When SrHfZn<sub>6</sub>Ge<sub>3</sub> (P-6) is calculated with PBE, the density of states within about 0.4 eV of the Fermi energy is 0.264 states/eV per atom.

When HgMg<sub>2</sub>SeTe<sub>2</sub> (I-4m2) (at the lattice parameters of HgCd<sub>2</sub>SeTe<sub>2</sub>) is calculated with HSE03, the calculated smallest valence-to-conduction band gap at the same k-point is 1.144 eV.

When Cu<sub>2</sub>PBr (P3m1) is calculated with PBE+D3(BJ), the calculated E<sub>gap</sub> is 0.0 eV.

When LaRu<sub>2</sub>Cd<sub>2</sub>B (P4/mmm) ((001) biaxial strain, ε = +3%) is calculated with PBEsol, the length of lattice vector a is 4.382 Å, the length of lattice vector c is 5.782 Å, the crystal density is 8.625 g/cm³, the mean distance to the closest neighbouring atom is 2.467 Å, the shortest B–X distance (X in the first shell) is 2.191 Å and the d<sub>max</sub> from B to its first coordination shell is 2.191 Å.

When hexagonal hafnium diboride (ε_[0001] = +1.6%, uniaxial) is calculated with optB88-vdW (remark: without LO-TO splitting), the highest-frequency Γ mode without LO–TO splitting is 802 1/cm.

We ran PET-MAD-S 1.6 (machine-learned potential) on Na6ZnSn2 (C2/m) and found that its ΔE<sub>f</sub> is -0.2 eV/atom.

We ran PBE on Nb5MoC3N3 (P3m1) (+1.5% biaxial strain in the (0001) plane) and found that its cell volume per atom is 11 Å³/atom.

We ran PBE+D3(BJ) on Cd<sub>2</sub>HgS<sub>2</sub>Se (P3m1) and found that its elastic modulus C<sub>33</sub> is 82.35 GPa, its elastic modulus C<sub>44</sub> is 11.99 GPa, its Hill-averaged Poisson ratio is 0.377, its longitudinal sound speed in the polycrystalline material is 3.519 km/s, its transverse sound velocity v<sub>t</sub> of the polycrystalline aggregate is 1.565 km/s and its elastic Debye temperature θ<sub>D</sub> is 175.5 K.

We ran PBEsol on CdHfSi<sub>2</sub>O<sub>7</sub> (C2) ((100) biaxial strain, ε = -1.6%) and found that its cell volume per atom is 12 Å³/atom.

When LuScSi<sub>2</sub>O<sub>7</sub> (C2) (ε_[100] = -1.5%, uniaxial) is calculated with PBE, the length of lattice vector a is 6.563 Å, the unit-cell parameter b is 8.753 Å, the length of lattice vector c is 4.765 Å, the crystal density is 4.819 g/cm³, the mean distance to the closest neighbouring atom is 1.733 Å and the shortest Lu–X distance (X in the first shell) is 2.174 Å.

When FeCoPd (Pmm2) is calculated with PBEsol, the crystal density is 9.923 g/cm³, the mean distance to the closest neighbouring atom is 2.477 Å, the length of lattice vector a is 2.631 Å, the unit-cell parameter b is 3.545 Å, the length of lattice vector c is 7.938 Å and the average distance from the Pd site to its 12 nearest neighbors is 2.629 Å.

When a 2D sheet of boron antimonide (in-plane strain: +2%, biaxial) is calculated with HSE06@PBE, the conduction band minimum below the vacuum level is 4.1 eV.

When WMo<sub>2</sub>VS<sub>8</sub> (P3m1) (ε_[11-20] = +2%, uniaxial) is calculated with PBE+D3(BJ), the cell volume per atom is 17 Å³/atom.

When Y<sub>2</sub>ScAlN<sub>4</sub> (P2/m) is calculated with PET-OMAD-S (machine-learned potential), the G<sub>Hill</sub> is 109.0 GPa, the Hill-averaged Young's modulus is 271.7 GPa, the Hill-averaged Poisson ratio is 0.247, the longitudinal sound speed in the polycrystalline material is 7.844 km/s, the transverse sound velocity v<sub>t</sub> of the polycrystalline aggregate is 4.550 km/s and the elastic Debye temperature θ<sub>D</sub> is 655.6 K.

We ran revPBE+D3(BJ) on rhombohedral aluminum carbide (+2.4% strain along the [1-100] axis, no transverse cell relaxation) and found that its hole eff. mass (directional harmonic avg.) is 0.713 mₑ.

When ZrHfO4 (P4/mmm) (at 5 GPa) is calculated with PBE, the cell volume per atom is 11 Å³/atom.

We ran PBE on AgCoNiAl3 (P3m1) and found that its crystal density is 6.322 g/cm³, its mean distance to the closest neighbouring atom is 2.490 Å, its length of lattice vector a is 4.182 Å, its length of lattice vector c is 5.316 Å and its average distance from the Ag site to its 8 nearest neighbors is 2.638 Å.

When FePtSb (P-62m) (under 2 GPa) is calculated with PBE, the volume strain ε<sub>V</sub> is -1.657 %.

We ran r2SCAN on a sheet of AlCl3 and found that its IP is 8.3 eV.

When silver cobalt oxide (R-3m) (strained +3% in shear between [0001] and [11-20]) is calculated with PET-OMat-S+D3(BJ) (machine-learned potential) (remark: without LO-TO splitting), the highest-frequency Γ mode without LO–TO splitting is 674 1/cm.

When ordered Cd<sub>0.5</sub>Hg<sub>0.5</sub>S (P4/mmm) (at the lattice parameters of MgHgS<sub>2</sub>) is calculated with PBE, the mean distance to the closest neighbouring atom is 2.713 Å and the average distance from the Cd site to its 6 nearest neighbors is 2.715 Å.

We ran r2SCAN+D3(BJ) on B3P2As (I-4m2) and found that its effective mass of electrons is 0.32 mₑ.

We ran LAK on WTiN (Pmn2<sub>1</sub>) (at the lattice parameters of ZrTiN) and found that its calculated E<sub>gap</sub> is 0.0 eV.

We ran PBEsol on GaAl<sub>2</sub>N<sub>3</sub> (Cm) (+1.5% (010) biaxial strain, out-of-plane dimension fixed) and found that its effective mass of electrons is 0.25 mₑ.